[r2SCAN on r2SCAN+rVV10 geometries] clean Cu(111) surface, intact adsorbed HfCp2Cl2, surface coverage 1.14 nm⁻²: Φ (with adsorbate) = 3.95 eV
[TASK] Zr3Al (Pm-3m) (remark: not checked against measurements): specific Sharvin conductance, (001) plane = 0.521 ×10¹⁵ S/m², specific Sharvin conductance, (110) plane = 0.520 ×10¹⁵ S/m², specific Sharvin conductance, (111) plane = 0.502 ×10¹⁵ S/m², ballistic conductance per area, mean over all planes = 0.518 ×10¹⁵ S/m²
[ωB97M-V//PBE0-D3(BJ)] gas-phase reaction TiH(OiPr)3 → Ti(OiPr)2 + iPrOH (remark: not checked against measurements; the saddle lies below the separated products; the program warned about an electronic state; the products need a change of spin): HTS − H_reactants at 298 K, single step = 231.8 kJ mol⁻¹, single-step Gibbs free energy barrier at 298 K and 1 bar = 231 kJ mol⁻¹, single-step Gibbs free energy barrier at 500 K and 1 bar = 231 kJ mol⁻¹, single-step Gibbs free energy barrier at 700 K and 1 bar = 231 kJ mol⁻¹
[CCSD(T)//PBE0-D3(BJ)] gas-phase reaction Zr(NMe2)3(NEt2) → Zr(NMe2)3 + NEt2 (remark: not checked against measurements): bond dissociation enthalpy (BDE) at 298 K = 373.5 kJ mol⁻¹